| formula | symmetry | case | functional | magnetic moment of W [μB] |
|---|---|---|---|---|
| Cu | Fm3̄m | solute W on the (100) surface, stepped (9 1̄ 1) surface without reconstruction, 11.4 Å terraces, steps parallel to [011], one first-layer Cu at the terrace center replaced by W for every 7.6 Å of step | GGA-PBEsol | 0.0 |